First-principles data

RPBE//rev-vdW-DF2 run on HCOOH(ad) → HCOO(ad) + H(ad) on Cp/Mo(110) (Cp precoverage 2.3 × 10¹⁴ cm⁻²), supercell area of 1.75 nm² (remark: the clean surface's cell may differ in width) finished: transition-state energy relative to that on the clean surface, both referenced to the gas phase = 0.28 eV
r2SCAN+rVV10//rev-vdW-DF2 run on splitting of surface-bound SiH4 into adsorbed SiH3 and one hydrogen adatom on the silicon-terminated (112) face of tetragonal MoSi2 precovered with 12.1 oxygen atoms per square nanometer, supercell area of 1.24 nm² (remark: the same calculation in rev-vdW-DF2 missed its lab check on clean surfaces' barriers; the layer has a lower arrangement that the search missed; the barrier may be too high, as the path starts above the reactants' lowest state; the surface itself rearranges; the layer rearranges into a higher form than its reference, and a lower one may exist; may include a further rebuilding of the surface; it binds differently on the clean surface) finished: transition-state energy relative to that on the clean surface, both referenced to the gas phase = 0.29 eV
optB88-vdW//rev-vdW-DF2 run on reaction Ru(chd)(CO)3* → Ru(cyclo[CH2CHCHCHCHCH])(CO)3* + H* on Ru(0001) precovered with 5.0 O per nm², 1.59 nm² cell, chd: 1,3-cyclohexadiene (remark: the same calculation in rev-vdW-DF2 missed its lab check on clean surfaces' barriers; the barrier may be too high, as the path starts above the reactants' lowest state; it binds differently on the clean surface) finished: transition-state energy relative to that on the clean surface, both referenced to the gas phase = 1.20 eV
RPBE//rev-vdW-DF2 run on the reaction Rh(cod)(Cp)* → Rh(cyclo[CCHCHCHCH])(cod)* + H* on Rh(111) precovered with 3.8 NH per nm², 1.57 nm² cell, cod: 1,5-cyclooctadiene (remark: it binds differently on the clean surface) finished: transition-state energy relative to that on the clean surface, both referenced to the gas phase = 0.26 eV